YMn2Ge2 (space group I4/mmm) by GGA-PBEsol → formation energy -0.53 eV/atom
cubic Al5Se8 (space group F-43m) by HISS → calculated band gap 0.00 eV